crystal; symmetry; method; result
LiCaPaF8; I-4; r²SCAN; net magnetic moment μ 0.00 Bohr magnetons per atom
intermetallic SrMg2Bi2; P-3m1, no. 164; HSE; calculated bandgap 1.07 eV